compound & case & functional & remark & ICOHP before modification, averaged over the intact back bonds between Hf and lifted surface O bound to 1 added H [eV] & ICOHP on the modified surface averaged over the intact backbonds to Hf neighbors of a raised surface O bearing 1 added H [eV] \\
\hline
amorphous HfO$_{2}$ with 10.0 HCl nm⁻² adsorbed on the clean surface & A = 1.20 nm² per surface cell & r2SCAN+rVV10 & a rebuilt layer, which a real surface needn't reach; from a provisional projection; one patch of a glass that a learned potential made & -4.57 & -4.69 \\